DFT results

Crystal & Space group & System & Theory & C_Q(⁷⁵As) [MHz] & Atomic spin population (Voronoi partitioning) [electrons] \\
\hline
zinc-blende GaAs & F-43m & Cr on Ga's site, charge 0, spin 3/2, about C3v symmetry, nucleus: As with 3 Ga at 2.44 to 2.47 Å and 1 Cr at 2.46 Å, 2.46 Å from the atom with the most spin, mean of 3 alike & DD-PBE0 on HSE06 geometries & -46.4 & -0.106 \\